Relaxed structures from a DFT study of Al(Me-amd)(C2H5)2 adsorbed on Al/Cu-terminated η2-CuAl(001) (axes b < c < a)

They can include metastable forms and reference structures, such as a clean host or a free molecule. Learned potentials proposed many of the starting structures, and made any amorphous part.

A slab (Al73C8Cu66H19N2), relaxed in rev-vdW-DF2 with the first 96 atoms held:
168
Lattice="12.7364 0 0 -3.9308 11.6078 0 0 0 32.5" pbc="T T F"
Al 2.988 1.012 6
Al 9.356 1.012 6
Cu 0.957 2.48 6.026
Cu 7.325 2.48 6.026
Al 1.677 4.881 6
Al 8.045 4.881 6
Cu -0.354 6.35 6.026
Cu 6.015 6.35 6.026
Al 0.367 8.75 6
Al 6.735 8.75 6
Cu -1.664 10.219 6.026
Cu 4.704 10.219 6.026
Al 0.236 0.08 6.053
Al 6.604 0.08 6.053
Al -1.074 3.949 6.053
Al 5.294 3.949 6.053
Al -2.385 7.819 6.053
Al 3.984 7.819 6.053
Cu 3.058 3.192 7.314
Cu 9.426 3.192 7.314
Cu 1.748 7.061 7.314
Cu 8.116 7.061 7.314
Cu 0.438 10.931 7.314
Cu 6.806 10.931 7.314
Cu 5.284 1.789 7.399
Cu 11.652 1.789 7.399
Cu 3.973 5.659 7.399
Cu 10.341 5.659 7.399
Cu 2.663 9.528 7.399
Cu 9.031 9.528 7.399
Al 0.909 2.464 8.638
Al 7.277 2.464 8.638
Al -0.401 6.334 8.638
Al 5.967 6.334 8.638
Al -1.711 10.203 8.638
Al 4.657 10.203 8.638
Al 3.487 1.181 8.86
Al 9.855 1.181 8.86
Al 2.177 5.05 8.86
Al 8.545 5.05 8.86
Al 0.866 8.919 8.86
Al 7.235 8.919 8.86
Al 4.754 3.767 9.083
Al 11.123 3.767 9.083
Al 3.444 7.636 9.083
Al 9.812 7.636 9.083
Al 2.134 11.505 9.083
Al 8.502 11.505 9.083
Cu 1.69 0.572 10.321
Cu 8.059 0.572 10.321
Cu 0.38 4.442 10.321
Cu 6.748 4.442 10.321
Cu -0.93 8.311 10.321
Cu 5.438 8.311 10.321
Cu 2.605 3.039 10.406
Cu 8.974 3.039 10.406
Cu 1.295 6.908 10.406
Cu 7.663 6.908 10.406
Cu -0.015 10.777 10.406
Cu 6.353 10.777 10.406
Al 3.986 1.35 11.72
Al 10.354 1.35 11.72
Al 0.37 2.282 11.668
Al 6.738 2.282 11.668
Cu 4.707 3.75 11.694
Cu 11.075 3.75 11.694
Al 2.676 5.219 11.72
Al 9.044 5.219 11.72
Al -0.941 6.151 11.668
Al 5.427 6.151 11.668
Cu 3.397 7.62 11.694
Cu 9.765 7.62 11.694
Al 1.366 9.088 11.72
Al 7.734 9.088 11.72
Al -2.251 10.02 11.668
Al 4.117 10.02 11.668
Cu 2.086 11.489 11.694
Cu 8.455 11.489 11.694
Cu 1.75 0.593 12.982
Cu 8.119 0.593 12.982
Cu 0.44 4.462 12.982
Cu 6.808 4.462 12.982
Cu -0.87 8.331 12.982
Cu 5.498 8.331 12.982
Cu 2.666 3.059 13.067
Cu 9.034 3.059 13.067
Cu 1.355 6.928 13.067
Cu 7.723 6.928 13.067
Cu 0.045 10.798 13.067
Cu 6.413 10.798 13.067
Al 4.659 3.734 14.305
Al 11.028 3.734 14.305
Al 3.349 7.604 14.305
Al 9.717 7.604 14.305
Al 2.039 11.473 14.305
Al 8.407 11.473 14.305
Al 0.846 2.45 14.544
Al -1.769 10.176 14.544
Al 4.584 10.18 14.518
Al 7.254 2.455 14.576
Al -0.463 6.302 14.561
Al 5.925 6.316 14.569
Al 9.821 1.136 14.744
Al 7.189 8.94 14.72
Al 3.425 1.166 14.759
Al 2.129 5.033 14.777
Al 8.486 5.03 14.804
Al 0.792 8.893 14.788
Cu 5.432 1.864 16.039
Cu 7.59 0.43 16.134
Cu 11.801 1.858 16.075
Cu 6.304 4.288 16.122
Cu 4.167 5.676 16.129
Cu 10.48 5.688 16.103
Cu 4.975 8.152 16.127
Cu 2.815 9.577 16.065
Cu 9.196 9.578 16.072
Cu 1.232 0.424 16.155
Cu -0.085 4.273 16.199
Cu -1.412 8.129 16.203
Al 8.992 7.339 17.145
Al 2.68 7.369 17.121
Al 1.347 11.241 17.083
Al 7.748 11.27 17.139
Cu 9.68 1.137 17.241
Al 10.293 3.492 17.177
Cu 7.083 8.899 17.195
Al 5.091 10.354 17.242
Cu 3.349 1.133 17.271
Al 1.421 2.624 17.286
Cu 2.07 4.977 17.287
Al 0.04 6.456 17.332
Cu 0.705 8.856 17.305
Al -1.297 10.348 17.321
Al 4.201 3.517 17.424
Cu 8.313 4.96 17.385
Al 7.584 2.538 17.529
Al 6.311 6.55 17.473
N 6.789 2.011 19.313
H 4.942 7.241 19.273
N 5.1 3.605 19.389
Al 6.817 4.783 19.366
H 8.544 0.936 19.677
C 5.838 6.723 19.659
H 6.9 8.633 19.684
H 3.16 11.532 19.715
C 5.616 2.375 19.796
H 3.651 5.069 19.837
C 7.492 0.914 19.994
H 3.115 3.435 20.21
C 3.986 4.106 20.24
C 6.805 7.727 20.306
H 7.824 7.321 20.419
H 3.798 1.543 20.547
H 5.403 6.096 20.46
H 9.353 3.259 20.557
H 9.729 4.977 20.674
H 5.214 0.498 20.774
C 4.87 1.537 20.788
H 7.445 1.035 21.087
C 9.147 4.168 21.145
C 7.648 4.504 21.166
H 4.306 4.236 21.288
H 6.457 8.04 21.305
H 7.096 3.696 21.684
H 4.986 1.931 21.812
H 7.483 5.408 21.778
H 9.557 4.009 22.156

A slab (Al73C8Cu66H19N2), relaxed in rev-vdW-DF2 with the first 96 atoms held:
168
Lattice="12.7364 0 0 -3.9308 11.6078 0 0 0 32.5" pbc="T T F"
Al 2.988 1.012 6
Al 9.356 1.012 6
Cu 0.957 2.48 6.026
Cu 7.325 2.48 6.026
Al 1.677 4.881 6
Al 8.045 4.881 6
Cu -0.354 6.35 6.026
Cu 6.015 6.35 6.026
Al 0.367 8.75 6
Al 6.735 8.75 6
Cu -1.664 10.219 6.026
Cu 4.704 10.219 6.026
Al 0.236 0.08 6.053
Al 6.604 0.08 6.053
Al -1.074 3.949 6.053
Al 5.294 3.949 6.053
Al -2.385 7.819 6.053
Al 3.984 7.819 6.053
Cu 3.058 3.192 7.314
Cu 9.426 3.192 7.314
Cu 1.748 7.061 7.314
Cu 8.116 7.061 7.314
Cu 0.438 10.931 7.314
Cu 6.806 10.931 7.314
Cu 5.284 1.789 7.399
Cu 11.652 1.789 7.399
Cu 3.973 5.659 7.399
Cu 10.341 5.659 7.399
Cu 2.663 9.528 7.399
Cu 9.031 9.528 7.399
Al 0.909 2.464 8.638
Al 7.277 2.464 8.638
Al -0.401 6.334 8.638
Al 5.967 6.334 8.638
Al -1.711 10.203 8.638
Al 4.657 10.203 8.638
Al 3.487 1.181 8.86
Al 9.855 1.181 8.86
Al 2.177 5.05 8.86
Al 8.545 5.05 8.86
Al 0.866 8.919 8.86
Al 7.235 8.919 8.86
Al 4.754 3.767 9.083
Al 11.123 3.767 9.083
Al 3.444 7.636 9.083
Al 9.812 7.636 9.083
Al 2.134 11.505 9.083
Al 8.502 11.505 9.083
Cu 1.69 0.572 10.321
Cu 8.059 0.572 10.321
Cu 0.38 4.442 10.321
Cu 6.748 4.442 10.321
Cu -0.93 8.311 10.321
Cu 5.438 8.311 10.321
Cu 2.605 3.039 10.406
Cu 8.974 3.039 10.406
Cu 1.295 6.908 10.406
Cu 7.663 6.908 10.406
Cu -0.015 10.777 10.406
Cu 6.353 10.777 10.406
Al 3.986 1.35 11.72
Al 10.354 1.35 11.72
Al 0.37 2.282 11.668
Al 6.738 2.282 11.668
Cu 4.707 3.75 11.694
Cu 11.075 3.75 11.694
Al 2.676 5.219 11.72
Al 9.044 5.219 11.72
Al -0.941 6.151 11.668
Al 5.427 6.151 11.668
Cu 3.397 7.62 11.694
Cu 9.765 7.62 11.694
Al 1.366 9.088 11.72
Al 7.734 9.088 11.72
Al -2.251 10.02 11.668
Al 4.117 10.02 11.668
Cu 2.086 11.489 11.694
Cu 8.455 11.489 11.694
Cu 1.75 0.593 12.982
Cu 8.119 0.593 12.982
Cu 0.44 4.462 12.982
Cu 6.808 4.462 12.982
Cu -0.87 8.331 12.982
Cu 5.498 8.331 12.982
Cu 2.666 3.059 13.067
Cu 9.034 3.059 13.067
Cu 1.355 6.928 13.067
Cu 7.723 6.928 13.067
Cu 0.045 10.798 13.067
Cu 6.413 10.798 13.067
Al 4.659 3.734 14.305
Al 11.028 3.734 14.305
Al 3.349 7.604 14.305
Al 9.717 7.604 14.305
Al 2.039 11.473 14.305
Al 8.407 11.473 14.305
Al -0.454 6.313 14.544
Al 0.848 2.438 14.55
Al 7.284 2.422 14.598
Al 5.95 6.373 14.601
Al -1.776 10.185 14.554
Al 4.588 10.178 14.558
Al 8.547 5.049 14.659
Al 9.794 1.123 14.797
Al 3.426 1.165 14.759
Al 2.121 5.022 14.759
Al 0.803 8.899 14.775
Al 7.154 8.931 14.792
Cu 5.426 1.866 16.036
Cu 6.338 4.302 15.963
Cu 4.134 5.684 16.036
Cu 11.792 1.829 16.084
Cu 10.51 5.713 16.059
Cu 2.814 9.578 16.078
Cu 9.168 9.576 16.094
Cu 1.21 0.419 16.188
Cu 7.549 0.458 16.249
Cu -0.083 4.265 16.171
Cu 4.962 8.09 16.249
Cu -1.411 8.153 16.18
Al 10.283 3.476 17.096
Cu 8.377 4.986 17.102
Al 8.965 7.34 17.107
Al 2.68 7.359 17.133
Al 7.678 11.226 17.147
Al 1.362 11.259 17.132
Cu 3.357 1.161 17.263
Cu 9.616 1.158 17.331
Al 1.436 2.642 17.279
Cu 2.06 4.987 17.264
Al 0.028 6.458 17.312
Cu 7.027 8.79 17.321
Cu 0.701 8.862 17.29
Al 5.048 10.334 17.327
Al -1.288 10.363 17.322
Al 4.262 3.601 17.44
Al 7.443 2.711 17.609
Al 6.253 6.234 17.611
C 5.262 3.939 19.221
H 9.783 4.914 19.305
N 6.572 3.115 19.367
N 5.806 5.388 19.369
H 9.091 7.363 19.615
H 5.721 1.161 19.654
H 3.947 6.42 19.692
H 7.423 1.349 20.148
C 6.442 1.851 20.133
C 4.949 6.314 20.149
H 3.889 2.553 20.155
H 3.339 4.219 20.171
C 9.264 5.25 20.218
H 5.422 7.309 20.15
C 4.232 3.589 20.3
Al 7.361 4.647 20.374
C 9.541 6.747 20.42
H -2.118 6.983 20.434
H 9.749 4.684 21.041
H 6.126 2.016 21.173
H 4.824 5.992 21.194
H 4.58 3.693 21.338
H 9.108 7.132 21.356
C 6.98 4.459 22.329
H 7.462 3.508 22.635
H 5.913 4.316 22.569
H 7.089 6.563 22.972
H 8.625 5.694 23.107
C 7.535 5.586 23.22
H 7.341 5.408 24.29

A slab (Al73C8Cu66H19N2), relaxed in rev-vdW-DF2 with the first 96 atoms held:
168
Lattice="12.7364 0 0 -3.9308 11.6078 0 0 0 32.5" pbc="T T F"
Al 2.988 1.012 6
Al 9.356 1.012 6
Cu 0.957 2.48 6.026
Cu 7.325 2.48 6.026
Al 1.677 4.881 6
Al 8.045 4.881 6
Cu -0.354 6.35 6.026
Cu 6.015 6.35 6.026
Al 0.367 8.75 6
Al 6.735 8.75 6
Cu -1.664 10.219 6.026
Cu 4.704 10.219 6.026
Al 0.236 0.08 6.053
Al 6.604 0.08 6.053
Al -1.074 3.949 6.053
Al 5.294 3.949 6.053
Al -2.385 7.819 6.053
Al 3.984 7.819 6.053
Cu 3.058 3.192 7.314
Cu 9.426 3.192 7.314
Cu 1.748 7.061 7.314
Cu 8.116 7.061 7.314
Cu 0.438 10.931 7.314
Cu 6.806 10.931 7.314
Cu 5.284 1.789 7.399
Cu 11.652 1.789 7.399
Cu 3.973 5.659 7.399
Cu 10.341 5.659 7.399
Cu 2.663 9.528 7.399
Cu 9.031 9.528 7.399
Al 0.909 2.464 8.638
Al 7.277 2.464 8.638
Al -0.401 6.334 8.638
Al 5.967 6.334 8.638
Al -1.711 10.203 8.638
Al 4.657 10.203 8.638
Al 3.487 1.181 8.86
Al 9.855 1.181 8.86
Al 2.177 5.05 8.86
Al 8.545 5.05 8.86
Al 0.866 8.919 8.86
Al 7.235 8.919 8.86
Al 4.754 3.767 9.083
Al 11.123 3.767 9.083
Al 3.444 7.636 9.083
Al 9.812 7.636 9.083
Al 2.134 11.505 9.083
Al 8.502 11.505 9.083
Cu 1.69 0.572 10.321
Cu 8.059 0.572 10.321
Cu 0.38 4.442 10.321
Cu 6.748 4.442 10.321
Cu -0.93 8.311 10.321
Cu 5.438 8.311 10.321
Cu 2.605 3.039 10.406
Cu 8.974 3.039 10.406
Cu 1.295 6.908 10.406
Cu 7.663 6.908 10.406
Cu -0.015 10.777 10.406
Cu 6.353 10.777 10.406
Al 3.986 1.35 11.72
Al 10.354 1.35 11.72
Al 0.37 2.282 11.668
Al 6.738 2.282 11.668
Cu 4.707 3.75 11.694
Cu 11.075 3.75 11.694
Al 2.676 5.219 11.72
Al 9.044 5.219 11.72
Al -0.941 6.151 11.668
Al 5.427 6.151 11.668
Cu 3.397 7.62 11.694
Cu 9.765 7.62 11.694
Al 1.366 9.088 11.72
Al 7.734 9.088 11.72
Al -2.251 10.02 11.668
Al 4.117 10.02 11.668
Cu 2.086 11.489 11.694
Cu 8.455 11.489 11.694
Cu 1.75 0.593 12.982
Cu 8.119 0.593 12.982
Cu 0.44 4.462 12.982
Cu 6.808 4.462 12.982
Cu -0.87 8.331 12.982
Cu 5.498 8.331 12.982
Cu 2.666 3.059 13.067
Cu 9.034 3.059 13.067
Cu 1.355 6.928 13.067
Cu 7.723 6.928 13.067
Cu 0.045 10.798 13.067
Cu 6.413 10.798 13.067
Al 4.659 3.734 14.305
Al 11.028 3.734 14.305
Al 3.349 7.604 14.305
Al 9.717 7.604 14.305
Al 2.039 11.473 14.305
Al 8.407 11.473 14.305
Al 0.845 2.45 14.543
Al -1.769 10.177 14.545
Al 4.584 10.18 14.518
Al 7.255 2.459 14.58
Al -0.464 6.302 14.561
Al 5.925 6.314 14.571
Al 9.82 1.136 14.746
Al 7.188 8.94 14.722
Al 3.425 1.167 14.758
Al 2.128 5.033 14.776
Al 8.486 5.031 14.799
Al 0.792 8.893 14.788
Cu 5.432 1.864 16.042
Cu 7.588 0.431 16.135
Cu 11.799 1.859 16.075
Cu 6.301 4.288 16.134
Cu 4.165 5.678 16.126
Cu 10.478 5.689 16.103
Cu 4.974 8.153 16.128
Cu 2.815 9.578 16.066
Cu 9.194 9.579 16.072
Cu 1.229 0.425 16.155
Cu -0.088 4.274 16.198
Cu -1.414 8.13 16.202
Al 8.992 7.342 17.147
Al 2.677 7.37 17.119
Al 1.343 11.24 17.08
Al 7.747 11.272 17.14
Cu 9.678 1.139 17.245
Al 10.294 3.492 17.181
Cu 7.083 8.902 17.199
Al 5.091 10.357 17.242
Cu 3.345 1.134 17.269
Al 1.416 2.624 17.284
Cu 2.066 4.978 17.285
Al 0.038 6.457 17.331
Cu 0.703 8.857 17.306
Al -1.299 10.348 17.322
Al 4.192 3.518 17.416
Cu 8.315 4.959 17.375
Al 7.58 2.533 17.539
Al 6.312 6.558 17.47
N 6.775 2.005 19.325
Al 6.805 4.789 19.349
H 4.892 7.174 19.267
N 5.099 3.608 19.409
H 8.537 0.953 19.715
C 5.808 6.701 19.667
H 6.826 8.635 19.682
H 3.172 11.521 19.691
C 5.603 2.372 19.805
H 3.62 5.054 19.824
C 7.477 0.904 20.002
H 3.098 3.411 20.18
C 3.958 4.094 20.234
C 6.709 7.752 20.332
H 3.776 1.447 20.371
H 5.388 6.06 20.466
H 7.723 7.372 20.529
C 4.812 1.509 20.741
H 5.21 0.491 20.789
H 8.383 3.624 20.973
H 7.398 1.001 21.095
C 7.796 4.555 21.063
H 8.553 5.358 21.091
H 4.249 4.228 21.288
H 6.285 8.095 21.29
H 4.777 1.925 21.761
H 6.293 3.703 22.422
C 6.998 4.549 22.374
H 6.406 5.47 22.504
H 7.649 4.465 23.261

A slab (Al73C8Cu66H19N2), relaxed in rev-vdW-DF2 with the first 96 atoms held:
168
Lattice="12.7364 0 0 -3.9308 11.6078 0 0 0 32.5" pbc="T T F"
Al 2.988 1.012 6
Al 9.356 1.012 6
Cu 0.957 2.48 6.026
Cu 7.325 2.48 6.026
Al 1.677 4.881 6
Al 8.045 4.881 6
Cu -0.354 6.35 6.026
Cu 6.015 6.35 6.026
Al 0.367 8.75 6
Al 6.735 8.75 6
Cu -1.664 10.219 6.026
Cu 4.704 10.219 6.026
Al 0.236 0.08 6.053
Al 6.604 0.08 6.053
Al -1.074 3.949 6.053
Al 5.294 3.949 6.053
Al -2.385 7.819 6.053
Al 3.984 7.819 6.053
Cu 3.058 3.192 7.314
Cu 9.426 3.192 7.314
Cu 1.748 7.061 7.314
Cu 8.116 7.061 7.314
Cu 0.438 10.931 7.314
Cu 6.806 10.931 7.314
Cu 5.284 1.789 7.399
Cu 11.652 1.789 7.399
Cu 3.973 5.659 7.399
Cu 10.341 5.659 7.399
Cu 2.663 9.528 7.399
Cu 9.031 9.528 7.399
Al 0.909 2.464 8.638
Al 7.277 2.464 8.638
Al -0.401 6.334 8.638
Al 5.967 6.334 8.638
Al -1.711 10.203 8.638
Al 4.657 10.203 8.638
Al 3.487 1.181 8.86
Al 9.855 1.181 8.86
Al 2.177 5.05 8.86
Al 8.545 5.05 8.86
Al 0.866 8.919 8.86
Al 7.235 8.919 8.86
Al 4.754 3.767 9.083
Al 11.123 3.767 9.083
Al 3.444 7.636 9.083
Al 9.812 7.636 9.083
Al 2.134 11.505 9.083
Al 8.502 11.505 9.083
Cu 1.69 0.572 10.321
Cu 8.059 0.572 10.321
Cu 0.38 4.442 10.321
Cu 6.748 4.442 10.321
Cu -0.93 8.311 10.321
Cu 5.438 8.311 10.321
Cu 2.605 3.039 10.406
Cu 8.974 3.039 10.406
Cu 1.295 6.908 10.406
Cu 7.663 6.908 10.406
Cu -0.015 10.777 10.406
Cu 6.353 10.777 10.406
Al 3.986 1.35 11.72
Al 10.354 1.35 11.72
Al 0.37 2.282 11.668
Al 6.738 2.282 11.668
Cu 4.707 3.75 11.694
Cu 11.075 3.75 11.694
Al 2.676 5.219 11.72
Al 9.044 5.219 11.72
Al -0.941 6.151 11.668
Al 5.427 6.151 11.668
Cu 3.397 7.62 11.694
Cu 9.765 7.62 11.694
Al 1.366 9.088 11.72
Al 7.734 9.088 11.72
Al -2.251 10.02 11.668
Al 4.117 10.02 11.668
Cu 2.086 11.489 11.694
Cu 8.455 11.489 11.694
Cu 1.75 0.593 12.982
Cu 8.119 0.593 12.982
Cu 0.44 4.462 12.982
Cu 6.808 4.462 12.982
Cu -0.87 8.331 12.982
Cu 5.498 8.331 12.982
Cu 2.666 3.059 13.067
Cu 9.034 3.059 13.067
Cu 1.355 6.928 13.067
Cu 7.723 6.928 13.067
Cu 0.045 10.798 13.067
Cu 6.413 10.798 13.067
Al 4.659 3.734 14.305
Al 11.028 3.734 14.305
Al 3.349 7.604 14.305
Al 9.717 7.604 14.305
Al 2.039 11.473 14.305
Al 8.407 11.473 14.305
Al -0.454 6.313 14.544
Al 0.848 2.438 14.55
Al 7.284 2.422 14.599
Al 5.95 6.373 14.6
Al -1.776 10.185 14.554
Al 4.588 10.179 14.558
Al 8.547 5.049 14.659
Al 9.794 1.123 14.797
Al 3.426 1.165 14.759
Al 2.121 5.022 14.759
Al 0.803 8.899 14.775
Al 7.154 8.931 14.791
Cu 5.426 1.867 16.037
Cu 6.338 4.303 15.963
Cu 4.134 5.685 16.035
Cu 11.791 1.83 16.084
Cu 10.51 5.713 16.059
Cu 2.814 9.579 16.078
Cu 9.168 9.577 16.093
Cu 1.21 0.419 16.188
Cu -0.084 4.266 16.171
Cu 4.961 8.091 16.248
Cu -1.411 8.154 16.18
Cu 7.549 0.459 16.25
Al 10.283 3.477 17.096
Cu 8.377 4.988 17.102
Al 8.964 7.341 17.105
Al 2.68 7.359 17.132
Al 7.678 11.227 17.147
Al 1.362 11.26 17.133
Cu 3.357 1.162 17.263
Cu 9.615 1.159 17.331
Al 1.436 2.643 17.279
Cu 2.06 4.988 17.263
Al 0.028 6.459 17.312
Cu 7.027 8.792 17.32
Cu 0.701 8.863 17.29
Al 5.047 10.335 17.327
Al -1.288 10.364 17.322
Al 4.261 3.602 17.439
Al 7.442 2.713 17.611
Al 6.253 6.238 17.607
C 5.262 3.945 19.221
H 9.784 4.921 19.308
N 6.572 3.123 19.369
N 5.804 5.396 19.365
H 9.085 7.374 19.599
H 5.723 1.17 19.668
H 3.944 6.428 19.685
C 6.444 1.862 20.141
C 4.945 6.322 20.143
H 5.418 7.317 20.143
H 7.426 1.362 20.157
H 3.89 2.56 20.158
H 3.337 4.226 20.167
C 9.262 5.265 20.218
C 4.231 3.597 20.299
Al 7.359 4.659 20.372
C 9.538 6.764 20.407
H -2.121 7.001 20.416
H 9.746 4.707 21.046
H 6.131 2.034 21.181
H 4.819 6.001 21.188
H 4.577 3.706 21.337
H 9.107 7.156 21.342
C 6.977 4.481 22.327
H 7.488 3.55 22.646
H 5.915 4.307 22.567
H 7.025 6.598 22.937
H 8.582 5.772 23.098
C 7.495 5.637 23.204
H 7.298 5.471 24.275
